DFT results

low-density non-crystalline InGaZnO$_4$ (mass density 5.53 g/cm³), O atom (bonded to 4 In; 3.52 Å from the defect) at interstitial H (charge +1; as a hydroxyl; nearest metals Zn at 2.6 Å, In at 2.7 Å, In at 2.8 Å, Ga at 3.2 Å and Ga at 3.2 Å) | r2SCAN meta-GGA (remark: such values missed their lab check; a learned potential made the glass; includes a lasting rearrangement of the glass; the sign means little, as η is near 1) | ¹⁷O quadrupole coupling constant (C_Q): 0.54 MHz | EFG asymmetry parameter η: 0.97